DFT results

With the RPA on formation and cohesion (on r²SCAN's orbitals), we obtain for Zr2Si [I4/mcm] (remark: from hcp Zr) a formation energy by the RPA of -0.80 eV per atom. Measurements on it find a formation enthalpy of -50 kcal/mol (CuAl2 type, 298 K).